Simulation summary

Q: What does rev-vdW-DF2//r²SCAN+rVV10 give for the reaction O-H* + HfCl4 → O-HfCl3* + HCl at a full inhibitor layer of 2,2,6,6-tetramethyl-3,5-heptanedione (enol) (bound by Hthd + OH* → C11H19O2* + H2O; 1.4 per nm²), less one molecule per cell, on amorphous SiO2 with 4.1 OH per nm² (1.45 nm² cell) (remark: not checked against measurements; one patch of a glass that a learned potential made; the slab has a lower form)?
A: The transition-state energy (relative to the separated reactants) is -0.78 eV, the activation barrier (from the adsorbed state) is 0.42 eV, the shift of the transition-state energy by the inhibitor (inhibited less uninhibited surface, each at its best site) is -0.31 eV, the reaction energy (from the separated reactants to the adsorbed products) is -0.87 eV and the reaction energy (from the separated reactants to the separated products) is -0.53 eV.

Task: estimate the optB88-vdW//r²SCAN+rVV10 result for the reaction [C6H6N]* + MoOCl4 → Cl* + [C6H6N]MoOCl3 at a full inhibitor layer of aniline (bound by aniline + OH* → C6H6N* + H2O; 4.5 per nm²), less one molecule per cell, on amorphous Al2O3 film surface with an areal OH density of 7.2/nm² (1.11 nm² cell) (remark: not checked against measurements; from a constrained structure, not a true saddle; one patch of a glass that a learned potential made; the slab has a lower form).
Answer: transition-state energy (relative to the separated reactants) -0.43 eV and activation barrier (from the adsorbed state) 0.84 eV

Task: estimate the rev-vdW-DF2//r²SCAN+rVV10 result for the reaction Mo(PhEt)2 → C16H19Mo* + H* (by C-H scission; Mo(PhEt)2 = bis(ethylbenzene)molybdenum) at a full inhibitor layer of butanethiol (bound by BuSH → C4H9S* + ½ H2; 5.9 per nm²), less one molecule per cell, on bare Mo(110) (1.54 nm² cell) (remark: not checked against measurements; a structure isn't fully relaxed; an unconfirmed saddle).
Answer: transition-state energy (relative to the separated reactants) 1.44 eV and shift of the transition-state energy by the inhibitor (inhibited less uninhibited surface, each at its best site) 4.52 eV

Task: estimate the rev-vdW-DF2//r²SCAN+rVV10 result for the reaction Ru(EtCp)2 → C14H17Ru* + H* (by C-H scission; Ru(EtCp)2 = bis(ethylcyclopentadienyl)ruthenium) at a full inhibitor layer of CF3COOH (bound by CF3COOH → C2O2F3* + ½ H2; 6.3 per nm²) on clean (0001) surface of ruthenium (1.57 nm² cell) (remark: not checked against measurements; from a constrained structure, not a true saddle; the inhibitors move aside, over an unknown barrier).
Answer: transition-state energy (relative to the separated reactants) 4.13 eV, activation barrier (from the adsorbed state) 4.86 eV and shift of the transition-state energy by the inhibitor (inhibited less uninhibited surface, each at its best site) 5.96 eV

Q: What does r²SCAN+rVV10 give for the reaction [C4H10O3Si]H* + RuO4 → [C4H10O3Si]ORuO2(OH)* at a full inhibitor layer of butyltrihydroxysilane (bound by Si(nBu)(OH)3 + NH2* → SiC4H11O3* + NH3; 3.4 per nm²), less one molecule per cell, on amorphous Si3N4 with 4.3 NH2 and 4.3 NH per 100 Å² of surface (1.16 nm² cell) (remark: not checked against measurements; its edge-sharing tetrahedra may be unusually reactive; one patch of a glass that a learned potential made; the reference layer relaxed to a lower form; the slab has a lower form)?
A: The transition-state energy (relative to the separated reactants) is 0.50 eV, the activation barrier (from the adsorbed state) is 1.34 eV and the reaction energy (from the separated reactants to the adsorbed products) is -1.10 eV.

Q: What does optB88-vdW//r²SCAN+rVV10 give for the reaction [C5H9O2]* + HfCp(NMe2)3 → NMe2* + [C5H9O2]Hf(C5H5)(NMe2)2* (HfCp(NMe2)3 = (cyclopentadienyl)tris(dimethylamido)hafnium) at a full inhibitor layer of pivalic acid (bound by tBuCOOH + OH* → C5H9O2* + H2O; 3.3 per nm²), less one molecule per cell, on amorphous HfO2 film surface with an areal OH density of 6.7/nm² (1.19 nm² cell) (remark: not checked against measurements; an unconfirmed saddle; one patch of a glass that a learned potential made)?
A: The transition-state energy (relative to the separated reactants) is 0.59 eV and the activation barrier (from the adsorbed state) is 2.00 eV.

Task: estimate the optB88-vdW//r²SCAN+rVV10 result for the reaction [S]* + HfCl4 → Cl* + [S]HfCl3* at a full inhibitor layer of butanethiol (bound by BuSH → C4H9* + S* + ½ H2; 2.7 per nm²) on bare W(110) (1.48 nm² cell) (remark: not checked against measurements; an unconfirmed saddle; the top may be a constrained point on the way into the layer).
Answer: transition-state energy (relative to the separated reactants) -0.45 eV and activation barrier (from the adsorbed state) 0.27 eV

Task: estimate the rev-vdW-DF2//r²SCAN+rVV10 result for the reaction O-H* + HfCl4 → O-HfCl3* + HCl at a full inhibitor layer of (dimethylamino)trimethylsilane (bound by SiMe3(NMe2) + H* → SiC3H9* + C2H7N; 3.4 per nm²), less one molecule per cell, on amorphous TiO2 film surface with an areal OH density of 4.1/nm² (1.46 nm² cell) (remark: not checked against measurements; one patch of a glass that a learned potential made).
Answer: transition-state energy (relative to the separated reactants) -0.54 eV, activation barrier (from the adsorbed state) 0.80 eV, shift of the transition-state energy by the inhibitor (inhibited less uninhibited surface, each at its best site) 0.63 eV, reaction energy (from the separated reactants to the adsorbed products) -0.77 eV and reaction energy (from the separated reactants to the separated products) -0.55 eV